{"formula": "Tl2Pd2US4", "sg": "C2/m, no. 12", "xc": "r2SCAN meta-GGA", "electrons per atom (filled shells, U 5f)": 2.9, "band centre from the Fermi level (filled shells, U 5f) [eV]": -1.28, "electrons per atom (filled shells, S 3p)": 4.4, "band centre from the Fermi level (filled shells, S 3p) [eV]": -3.51}
{"formula": "Ca3Ir4In7", "sg": "C2/m", "case": "193Ir Mössbauer spectrum", "xc": "r2SCAN meta-GGA", "mean isomer shift against Ir metal [mm/s]": 0.29}
{"formula": "C4H14CdCl2N2O5S", "sg": "P21, no. 4", "xc": "r²SCAN+rVV10", "mean Bader charge (Cl) [e]": -0.67}
{"formula": "LaSc2Te4", "sg": "Cmcm, no. 63", "xc": "r²SCAN+rVV10", "remark": "metallic, and in good metals electrons carry most of the heat", "bulk over shear modulus": 2.11, "longitudinal sound speed [km/s]": 3.95, "transverse sound speed [km/s]": 2.13, "mean sound speed [km/s]": 2.38, "Debye temperature [K]": 228, "minimum lattice thermal conductivity [W/(m K)]": 0.47}
{"formula": "Pd3AuO6", "sg": "Cmmm, no. 65", "xc": "r2SCAN meta-GGA", "states at the Fermi level per eV per atom of its element (Pd 4d)": 0.23, "states at the Fermi level per eV per atom of its element (Au 5d)": 0.54, "states at the Fermi level per eV per atom of its element (O 2p)": 0.16}
{"formula": "Na2BiInCl6", "sg": "R3, no. 146", "xc": "r²SCAN+rVV10 shifted to the HSE06 gap", "onset of direct absorption at 1 per μm [eV]": 3.89, "calculated onset above band gap [eV]": 0.06, "onset of direct absorption at 10 per μm [eV]": 3.91, "direct absorption at 589 nm [per μm]": 0.00, "efficiency of an ideal solar cell 0.5 μm thick by direct absorption [%]": 0.1}
{"formula": "Fe7Ga", "sg": "I4/mmm, no. 139", "xc": "r2SCAN meta-GGA", "nearest neighbours (Fe–Fe) [Å]": 2.46, "nearest neighbours (Fe–Ga) [Å]": 2.51}
{"formula": "BiGaRuO6", "sg": "P42nm", "xc": "r2SCAN meta-GGA", "mean Bader charge (Bi) [e]": 2.49, "mean Bader charge (Ga) [e]": 2.04, "mean Bader charge (Ru) [e]": 2.02, "mean Bader charge (O) [e]": -1.09}